## Li7Cr2O6F3 (C2/m)
r2SCAN+U results
enthalpy of formation: -2.55 eV/atom